formula; symmetry; theory; formation energy [eV/atom]
Mg₂As₂O₇ (magnesium diarsenate); P2₁/c; r2SCAN; -2.05